MgCu2-type BaRh₂ by r²SCAN → wavelength of the dip in R(λ) 430 nm, R_min at the reflectivity dip 39 %